Br₅ClGaLuRb₂ (P1)
functional: LDA
remark: doubtful
mean electron effective mass: 0.60 m_e